Computed values

Compound  Case  Method  Remark  Result
gaseous Co(O2CH)  name: (formato)cobalt  ωB97M-V//ωB97X-D3(BJ)  -  2S+1 (ground state) 3
polar Pca2₁ HfO$_2$ containing Mg on 3.12% of cation sites together with compensating O-site vacancies on 1.56% of O sites  biaxially strained (0%) (111) film, one Hf$_{31}$MgO$_{63}$ special quasi-random supercell, monodomain state, direction 1 the long axis and direction 3 the polar axis, with P measured from fluorite  DFT-PBEsol  not checked against measurements  elastic stiffness constant C$_{44}$ 85 GPa; elastic stiffness constant C$_{55}$ 83 GPa; elastic stiffness constant C$_{66}$ 121 GPa